Computed values

SCAN gives Pd2B (space group P63/mmc) a ΔE_f of -0.17 eV atom⁻¹. AM05 predicts that InGaPSb (space group Pmm2) (-1.5% strain applied along the [100] axis) has a calculated energy gap of 0.00 eV. HSE gives Ba3Hf3Sb2P4 (space group P-1) a calculated energy gap of 0.00 eV. HSE predicts that BeZn4S4Te (space group R3m) (-3.6% strain applied along the [11-20] axis) has a length of lattice vector a of 3.869 angstrom, a lattice parameter c of 47.86 angstrom, a mass per unit volume of 4.339 g/cm³, a nearest-neighbor distance averaged over all atoms of 2.295 angstrom, a smallest first-neighbour distance of beryllium of 2.080 angstrom and a longest Be–neighbour distance in the first coordination sphere of 2.379 angstrom. GGA-PBEsol gives SrMgOTe (space group P63mc) a ΔE_f of -1.91 eV atom⁻¹. GGA-PBEsol predicts that MgPd5Al4 (space group P4/mmm) has a B_0 of 145 GPa. r²SCAN gives ZrFe4Au (space group F-43m) ((001) biaxial strain, ε = -1.5%) a lowest Γ-point phonon frequency excluding acoustic modes (imaginary reported as negative) of 114.3 cm^-1. PET-OMat-S (machine-learned potential) gives B2NP (space group Pmc21) ((001) biaxial strain, ε = +3.6%) a κ_l,avg (300 K) of 28.86 W/(m·K) and a directionally averaged lattice thermal conductivity at 300 K without isotope scattering of 29.76 W/(m·K).